Simulation summary

compound  system  theory  remark  bond distance of the new Si–H bond in the final state [Å]
(2×1)-reconstructed Si(100) carrying one H on every dimer atom  etch step H(g) → H (on its neighbour Si), with the surface's Si-Si parted (the first reaction of H• near the Si-Si dimer bond of (*O)(*Si)(*SiH)SiH; O inserted in one of its back bonds), surface unit cell of 1.18 nm²  r²SCAN+rVV10  -  1.51
Si0.5Ge0.5(100)-(2×1), with one H on each dimer atom  etch step (*Ge)2SiH2 + H(g) → (*Ge)SiH3 + *Ge• (H• breaking the Si-Ge back bond, from the Si side; once the site has reacted with 1 H2), at a site where one Si atom starts bonded to H at 1.49, H at 1.49, Ge at 2.38, Ge at 2.38 Å, 1.22 nm² cell  r²SCAN+rVV10  one random arrangement of the alloy  1.49